First-principles data

formula	symmetry	system	functional	remark	result
Ag6Cu3Al2Sn4	C2/m	-	r2SCAN+D3(BJ)	-	formation energy 0.2 eV per atom
triclinic Ag₄Al₇	P1	neutral point defect Al_Ag (site 3 of 4), supercell of 33 atoms, under aluminum-rich conditions	r2SCAN+rVV10	doubtful: it includes the strain energy of another functional's geometry	formation energy 0.2 eV
hexagonal PtNi₆Sn	P6̄m2	neutral point defect V_Ni (site 2 of 2), 24 atoms per supercell	HSE	doubtful: the cells may be in different spin or electronic states, so their differences needn't come from the stated change	density of states within about 0.4 eV of the Fermi level 0.307 states/eV per atom; spin polarisation near the Fermi level -15.38 %; net spin moment of the cell 13.79 μB; largest spin moment on one atom 0.899 μB
Pb6S5Te	P2/m	Se substituting for Te, 1 in 4	r²SCAN	-	lattice constant a 7.418 Å; lattice constant b 4.283 Å; lattice constant c 10.49 Å; mean distance from the doped site to its 6 nearest neighbours 3.065 Å; change in volume per atom -0.725 %
monoclinic Ba₂OFAt	C2/m	-	r2SCAN0	-	calculated widest gap near the Fermi level 4.962 eV; calculated gap between filled and empty levels 4.962 eV
orthorhombic Mg₂SSe(0 1 0) surface	Pmmn	d_slab = 21.3 Å	GGA-PBEsol	-	mean distance to the nearest neighbour 2.604 Å; distance between the film's outermost nuclei 18.97 Å; shortest distance between two atoms 2.521 Å
monoclinic Cu₂HfP₂	C2/m	-	GGA-PBEsol	-	calculated band gap 0.0 eV
L12 TiPd₃	Pm3̄m	point defect Cd_Pd, site fraction 1/24	r2SCAN+SOC	-	density of states within about 0.4 eV of the Fermi level 1.091 states/eV per atom
tetragonal InGa₄Al₃P₈	P4̄2m	point defect S_P (next to 1 Al, 2 Ga and 1 In), site fraction 1/16	HSE	doubtful: it includes the strain energy of another functional's geometry	substitution energy 0.7 eV
orthorhombic VMoN₂	Pmm2	-	GGA-PBEsol	-	density of states within about 0.4 eV of the Fermi level 0.450 states/eV per atom; energy of mixing from MoN and VN in the P-6m2 structure -21.84 meV/atom
orthorhombic La₄Ir₃Ga	Pmm2	point defect Pt_Ir (site 2 of 3), site fraction 1/12	MACE-MPA-0 (machine-learned potential)	-	substitution energy -1.0 eV
orthorhombic FePtPdNi₅	Pmmm	neutral point defect V_Ni (next to 2 Fe, 8 Ni and 2 Pt), pure-element reservoirs, 32-atom supercell	r2SCAN+rVV10	-	formation energy 1.9 eV
monoclinic Ba₂RuO₂Se₂	C2/m	-	GGA-PBEsol	-	calculated widest gap near the Fermi level 0.518 eV; calculated gap between filled and empty levels 0.518 eV
Sr2CaMoN4	Pmn21	neutral Sr interstitial, 32-atom cell, from the pure elements	GGA-PBEsol	-	formation energy 2.1 eV
monoclinic Sc₉Hf₆As₂N₁₀	Cm	dopants far apart	GGA-PBEsol	-	density of states within about 0.4 eV of the Fermi level 0.326 states/eV per atom; interaction energy of the pair (negative for attraction) -0.515 eV
hexagonal plumbous oxide (PbO)	P6₃mc	2D sheet, 1 layer thick	vdW-DF-cx	-	hole mass (harmonic mean over directions) 1.512 m_e